DFT results

[HISS+SOC] Ca3AuAl3Ge2 (space group P-62m): calculated band-gap energy = 0.00 eV
[HSE] tetragonal Cu2TlBSe4 (space group #82): calculated band-gap energy = 1.02 eV